Compound	Symmetry	Method	Result
AlS<sub>5</sub>Sr<sub>2</sub>Y	No. 36	DFT (r2SCAN)	average QTAIM charge of Sr 1.56 e; average QTAIM charge of Y 2.01 e; average QTAIM charge of Al 2.33 e; average QTAIM charge of S -1.49 e
Ag<sub>14</sub>AlSn	No. 38	DFT (r2SCAN)	average QTAIM charge of Ag -0.07 e; average QTAIM charge of Al 0.87 e; average QTAIM charge of Sn 0.10 e
AlLiPt<sub>2</sub>Sr<sub>2</sub>	No. 72	DFT (r2SCAN)	average QTAIM charge of Li 0.86 e; average QTAIM charge of Sr 1.31 e; average QTAIM charge of Pt -2.60 e; average QTAIM charge of Al 1.74 e
Eu3WO6Cl3	P63/m	DFT (r2SCAN)	average QTAIM charge of Eu 2.11 e; average QTAIM charge of W 3.07 e; average QTAIM charge of O -1.20 e; average QTAIM charge of Cl -0.73 e